First-principles data

Pd3AlPb2Br2 [Imm2] (at 3 GPa) was studied in rev-vdW-DF2, where its average DOS within approximately ±0.2 eV of the Fermi level equals 0.349 states/eV per atom.

Al1 As1 N2 [No. 156] was studied in PBE, where its volume equals 14.6 A^3/atom.

Within rigid-ion Morse (force field), Co2 Cr1 Fe3 O8 [No. 166] (under biaxial strain of +0.75% in the (0001) plane) is found to have a strain-induced change in total energy of 1.172 meV/atom and a mean in-plane stress (negative in compression) of 2.396 GPa.

N2 O1 Si1 Ti1 [No. 9] (under biaxial strain of +2.4% in the (001) plane) was studied in LDA, where its strain-induced change in total energy equals 10.09 meV/atom and its mean in-plane stress (negative in compression) equals 4.958 GPa.

Within MACE-MPA-0 (machine-learned potential), Al1 Ga2 N3 [No. 8] is found to have an E_f of -0.84 eV atom⁻¹.

C5 Si4 Zr1 [No. 160] (cell parameters taken from GeSi4C5) was studied in PBE (remark: doubtful), where its ε_∞ (isotropic average) equals 11.36.

HfZr3O8 [P-4m2] (-2.4% biaxial strain in the (001) plane) was studied in PBEsol, where its volume equals 10.6 A^3/atom.

Within vdW-DF-cx, CaPb2Zr3O9 [Amm2] (-1% uniaxial strain along [010]) is found to have a theoretical E_g of 3.07 eV.